DFT results

IrCu4Al5 [#12] by MACE-MPA-0 (machine-learned potential) -> heat of formation -0.37 eV per atom
Cd5MgSe4Te2 [#156], [11-20] axis strained uniaxially by +1.6% by PET-OMAD-S (machine-learned potential) -> strain energy per atom 0.883 meV per atom, σ (uniaxial, tension positive) 0.595 GPa